DFT results

Crystal & Symmetry & System & Functional & Remark & Result & measured \\
\hline
LiMgP7 & P213 & - & r2SCAN+rVV10 & - & E_f -0.34 eV per atom & - \\
PrRe4B4 & P42/n & - & r2SCAN & 4f moments left out & net magnetization 0.00 μ_B/atom & - \\
SiC & P-3m1 & - & r2SCAN & - & optical dielectric constant calculated with r2SCAN 7.10 & SiC (phase not stated): electronic permittivity 6.52 (300 K) \\
KTl3Te2SeS & P21 & temperature: 300, bands: hse06, carriers: electrons, doping: 19 & AMSET without the carriers' screening of phonons (r2SCAN's bands fitted to HSE06's, without spin-orbit coupling) & - & AMSET-calculated electron mobility μ_e at 300 K 68 cm2/V·s; AMSET electron mobility along the second-best axis at 300 K 50 cm2/V·s; POP share of the total electron scattering rate at 300 K (pure crystal) 99 %; Fröhlich scattering rate for electrons in the pristine material at 300 K 79.7 per ps; μ_n from AMSET at 300 K and 10¹⁹ electrons/cm³ 59 cm2/V·s; n-type electrical conductivity from AMSET at a carrier density of 10¹⁹ cm⁻³ and T = 300 K 95 S/cm & - \\